{"compound": "H/Si(001)-(2×1) (fully covered apart from the reacting sites)", "system": "band of the antisymmetric B-H stretch of BH2 bonded to two Si (one mode per cell) at the reacting site after the step B2H6(g) → BH3* + BH3(g) (at the two atoms of one dimer (bare Si and bare Si)), cell covering 2.4 square nanometres", "method": "rev-vdW-DF2", "remark": "the product may have lower forms", "harmonic vibrational frequency [cm^-1]": 2544}
{"compound": "α-cristobalite SiO2(101) with a single-silanol density of 4.9 nm⁻²", "system": "band of the Si-O stretch of OH bonded to Hf and Si (mixed with the motion of the slab's own bonds; one mode per cell) at the reacting site after the step O-HfCl3* + N2H4 → O-HfCl2(NHNH2)* + HCl (earlier: HfCl4 binds at O-H and loses Cl as HCl), cell covering 1.6 square nanometres", "method": "rev-vdW-DF2", "remark": "such values missed their lab check in r2SCAN+rVV10; the product may have lower forms", "harmonic vibrational frequency [cm^-1]": 812}